Crystal & Case & Functional & Remark & Result \\
\hline
a-GaZnO (Ga:Zn = 1:5) & Zn atom (bonded to 3 O; to 4 O without the defect; 2.60 Å from the defect) at an O vacancy (charge +2; the missing O was bonded to 2 Ga and 1 Zn; nearest metals Ga at 2.1 Å, Zn at 2.6 Å, Zn at 3.0 Å, Ga at 3.3 Å and Zn at 3.4 Å) & HSE06 on r²SCAN geometries & such values missed their lab check; a learned potential made the glass & zinc-67 quadrupolar coupling C_Q 50.4 MHz \\
SiFN(CH$_3$)$_2$* dissociation to SiN(CH$_3$)$_2$* + F* on the CoSi$_2$(110) surface exposing both Co and Si & - & optB88-vdW//rev-vdW-DF2 & the same calculation in rev-vdW-DF2 missed its lab check; the surface itself rearranges & intrinsic activation energy of the surface step, from the adsorbed reactant 0.82 eV \\